Simulation summary

Q: What does rVV10 give for ordered GaSe0.75S0.25 (Cm)?
A: The energy of formation is -0.6 eV/atom.

Q: What does SevenNet-0 (machine-learned potential) give for CdCa2SbBr3 (P4/mmm)?
A: The energy of formation is -1.4 eV/atom.

Q: What does r2SCAN+SOC give for Al4Cu3Ir4Mo (C2) (remark: doubtful: it includes the strain energy of another functional's geometry)?
A: The energy of formation is -0.3 eV/atom.

Task: estimate the GGA-PBEsol result for thallium gallium diselenide (TlGaSe2) (I4/mcm).
Answer: energy of formation -0.5 eV/atom

Q: What does HSE give for Sc2Te3 (R-3c)?
A: The energy of formation is -1.4 eV/atom.

Task: estimate the WC result for SrHOBr (P63mc) (remark: doubtful: it includes the strain energy of another functional's geometry).
Answer: energy of formation -2.1 eV/atom

Task: estimate the r²SCAN result for Mo2Sb3 (C2/m).
Answer: energy of formation 0.0 eV/atom

Q: What does GGA-PBEsol give for FeCoPt (P-6m2)?
A: The energy of formation is -0.1 eV/atom.

Q: What does LDA give for WPt3 (P63/mmc) (remark: doubtful: it includes the strain energy of another functional's geometry)?
A: The energy of formation is -0.2 eV/atom.

Task: estimate the TM result for Zn12Sb5As3O24 (P1) (remark: doubtful: it includes the strain energy of another functional's geometry).
Answer: energy of formation -1.4 eV/atom

Q: What does MS1 give for BeCdZn2S4 (Cm) (remark: doubtful: it includes the strain energy of another functional's geometry)?
A: The energy of formation is -0.8 eV/atom.

Q: What does MACE-MPA-0 (machine-learned potential) give for NbTlNa2O4 (I-42m) (remark: doubtful: it relaxed to a cell whose proportions differ from the given one's by over 8%)?
A: The energy of formation is -2.1 eV/atom.

Task: estimate the r²SCAN result for Pb12S10TeSe (C2/m).
Answer: energy of formation -0.6 eV/atom

Q: What does HSE give for ScRh6Ga5 (Cmmm) (remark: doubtful: it includes the strain energy of another functional's geometry)?
A: The energy of formation is -1.0 eV/atom.

Task: estimate the LDA result for AlWSe4 (C2/m).
Answer: energy of formation -0.5 eV/atom

Task: estimate the LDA result for NiCo4Ru3Fe2 (Pm) (remark: doubtful: it includes the strain energy of another functional's geometry).
Answer: energy of formation 0.2 eV/atom

Task: estimate the HSE result for SnNb8 (I4/mmm) (remark: doubtful: it includes the strain energy of another functional's geometry).
Answer: energy of formation -0.1 eV/atom

Q: What does r2SCAN+D3(BJ)-ATM give for GaNbTiC (P-6m2)?
A: The energy of formation is -0.8 eV/atom.

Q: What does MACE-MPA-0+D3(BJ) (machine-learned potential) give for ordered Al0.25In0.125Ga0.625As0.875Sb0.125 (Pm)?
A: The energy of formation is -0.3 eV/atom.

Q: What does PET-MAD-S 1.6 (machine-learned potential) give for Sn2IrCd (Cmcm)?
A: The energy of formation is -0.2 eV/atom.

Q: What does r²SCAN give for GaIn4B3Sb8 (P3m1)?
A: The energy of formation is 0.2 eV/atom.

Task: estimate the PET-OMat-S (machine-learned potential) result for Ir4CaSi2 (P4_2/mnm).
Answer: energy of formation -0.6 eV/atom

Q: What does N12 give for VNi12Sb3 (P4/mmm)?
A: The energy of formation is -0.3 eV/atom.

Task: estimate the r²SCAN result for Ag4Sc (I4/m).
Answer: energy of formation -0.2 eV/atom

Task: estimate the GGA-PBEsol result for SrCa2Cr3Ni3P6 (F222).
Answer: energy of formation -0.8 eV/atom

Task: estimate the LDA result for ordered InAs0.5Sb0.5 (P4/nmm) (remark: doubtful: it includes the strain energy of another functional's geometry).
Answer: energy of formation 0.0 eV/atom

Task: estimate the GGA-PBEsol result for In2AlGaNAs3 (Aem2).
Answer: energy of formation -0.2 eV/atom

Task: estimate the GGA-PBEsol result for AuCNS (C2/c).
Answer: energy of formation 0.3 eV/atom

Q: What does WC give for Cu2Co5Ru (P-6m2) (remark: doubtful: it includes the strain energy of another functional's geometry)?
A: The energy of formation is 0.1 eV/atom.

Q: What does HSE give for Sr2RhZn (R3m) (remark: doubtful: it includes the strain energy of another functional's geometry)?
A: The energy of formation is -0.4 eV/atom.

Task: estimate the LDA result for Sc3O (R-3c) (remark: doubtful: it includes the strain energy of another functional's geometry).
Answer: energy of formation -1.7 eV/atom

Task: estimate the PET-OMat-S (machine-learned potential) result for Cu2ScMg (P6_3/mmc).
Answer: energy of formation -0.2 eV/atom